At the B3LYP-D4/C-PCM with no outer waters level, the aqueous species TaOF<sub>2</sub>(OH)<sub>3</sub>²⁻ (six-coordinate octahedral, total spin 0) shows a shortest Ta–F bond length of 2.021 angstrom, a longest Ta–F bond of 2.108 angstrom, a tantalum–oxo bond distance of 1.802 angstrom, a smallest Ta–O bond length to a hydroxido ligand of 2.021 angstrom and a longest Ta–O(hydroxo) distance of 2.031 angstrom. According to B3LYP-D4/C-PCM with no outer waters, the aqueous species TaOF<sub>3</sub>(OH)<sub>2</sub>²⁻ (six-coordinate octahedral, total spin 0) has a shortest Ta–F bond length of 2.008 angstrom, a longest Ta–F bond of 2.099 angstrom, a tantalum–oxo bond distance of 1.800 angstrom and a Ta–OH distance of 2.010 angstrom.